Compound & System & Method & Remark & Result \\
\hline
clean Pt(111) & reaction MoCl5 → MoCl4* + Cl* at a full inhibitor layer of trimethoxy(propyl)silane (bound by Si(nPr)(OMe)3 → SiC6H15O3* + ½ H2; 1.8 per nm²), lateral cell area: 1.67 nm² & optB88-vdW//r2SCAN+rVV10 & not checked against measurements; its electronic state is in doubt; the inhibitors move aside, over an unknown barrier; the top may be a constrained point on the way into the layer & energy of the transition state with respect to the separated reactants -0.90 eV; ΔE$_{TS}$ = E$_{TS}$(with inhibitor) − E$_{TS}$(without inhibitor), best site on each surface 1.44 eV \\
Ruddlesden-Popper phase Sr$_4$Ti$_3$O$_{10}$ & (001) film at -0.5% biaxial strain, space group Cmce, the ideal Ruddlesden-Popper cell's axes a ≤ b, single domain at 0 K and fixed strain & DFT (LDA) & the same calculation in r2SCAN+rVV10 missed its lab check & cross-plane relative permittivity ε$_r$ from the D–E chord between ±1 MV/cm 37.4; induced out-of-plane polarisation at a field of 1 MV/cm 3.22 μC/cm2; ESD (1 MV/cm, field normal to film) 1.61 J/cm³ \\